Computed values

Calculations on SrGa₂S₄ (I422) with DFT-PBEsol yield a cell volume per atom of 22.9 Å3/atom.